Computed values

Formula; Symmetry; Case; lab value; Method; Result
FrCs₂I₃Cl₆; No. 12; -; -; DFT (r2SCAN); "density 4.077 g/cm³; mean distance to the nearest neighbour 2.841 Å; lattice constant a 17.06 Å; lattice constant b 6.384 Å; lattice constant c 8.466 Å; β of the conventional cell 107.0 °"
MnNiCu2; I-4m2; -; -; DFT (r2SCAN); "density 8.475 g/cm³; mean distance to the nearest neighbour 2.548 Å; lattice constant a 3.634 Å; lattice constant c 7.143 Å; mean distance from the Mn site to its 12 nearest neighbours 2.555 Å"
aluminium nitride; No. 225; -1.2% isotropic strain within the (001) plane; unstrained AlN (hexagonal, P63mc): density = 3.26 g/cm³ (theoretical); DFT (r2SCAN); "density 4.210 g/cm³; mean distance to the nearest neighbour 1.993 Å; shortest distance from Al to its first shell of neighbours 1.993 Å; longest distance from Al to its first shell of neighbours 2.036 Å; strain normal to the (001) plane 0.938 %"
Sc₈In₂AlGa; No. 44; -; -; DFT (r2SCAN); "density 4.324 g/cm³; mean distance to the nearest neighbour 2.911 Å; lattice constant a 4.950 Å; lattice constant b 12.45 Å; lattice constant c 8.550 Å; mean distance from Al to its 11 nearest neighbours 3.113 Å"
CuAl₂SeTe₃; No. 1; -; -; DFT (PBEsol); "density 5.102 g/cm³; mean distance to the nearest neighbour 2.458 Å; lattice constant a 5.692 Å; lattice constant b 5.798 Å; lattice constant c 6.889 Å; mean distance from the Cu site to its 4 nearest neighbours 2.502 Å"
ScZrCu2Ga2; P-6m2; -; -; DFT (r2SCAN); "density 6.750 g/cm³; mean distance to the nearest neighbour 2.574 Å; lattice constant a 4.197 Å; lattice constant c 6.493 Å; mean distance from the Sc site to its 14 nearest neighbours 2.995 Å"
KRhO2; Fd-3m; -; -; DFT (r2SCAN); "density 5.840 g/cm³; mean distance to the nearest neighbour 2.221 Å; lattice constant a 9.251 Å; mean distance from the K site to its 6 nearest neighbours 2.568 Å"
RbK2LaCl6; R3; -; -; DFT (r2SCAN); "density 2.372 g/cm³; mean distance to the nearest neighbour 2.909 Å; lattice constant a 7.835 Å; lattice constant c 20.35 Å; mean distance from the Cl site to its 4 nearest neighbours 3.104 Å"